First-principles data

3C-silicon carbide [No. 216], (V_C + N_C) complex, 3C polytype, charge 0, spin 1/2, about Cs symmetry, nucleus: C with 4 Si at 1.87 to 1.90 Å, 1.87 Å from the atom with the most spin, mean of 2 alike by DD-PBE0 on HSE06 geometries => isotropic ¹³C hyperfine coupling a 25.6 MHz, axial ¹³C hyperfine coupling b (A∥ = a + 2b) 5.56 MHz, net spin on the atom (in its Voronoi cell) 0.056 electrons